Q: What does LDA give for Sc₂Au₃In₂ (space group R-3m)?
A: The D(E) averaged from about 0.2 eV below to about 0.2 eV above EF is 0.553 states/eV per atom.

Task: estimate the MACE-MPA-0 (machine-learned potential) result for Pd₆AgAu₃Sn₂ (space group Cm).
Answer: bulk modulus B 128 GPa

Q: What does r2SCAN+D3(BJ)-ATM give for MgIr₂Sn₂ (space group P-3m1)?
A: The D(E) averaged from about 0.2 eV below to about 0.2 eV above EF is 0.371 states/eV per atom.

Task: estimate the r2SCAN result for Ag₂CdGeSe₂Te₂ (space group Fmm2).
Answer: volume per atom 29 Å³ per atom

Q: What does HSE06 give for ZnCdSn2P3Sb (space group P1)?
A: The calculated bandgap is 0.9 eV.

Task: estimate the PBEsol result for Ba6ZrTe3Se5 (space group Fmm2).
Answer: polycrystalline shear wave velocity 1.956 km/s and Debye temperature from elastic constants 192.7 K

Task: estimate the PBEsol result for Pb₂MgSSe₂ (space group Imm2).
Answer: calculated minimum direct energy gap 1.041 eV

Q: What does r2SCAN+D3(BJ) give for Ca₄ClF₃At₄ (space group I-42m)?
A: The heat of formation is -2.8 eV atom⁻¹.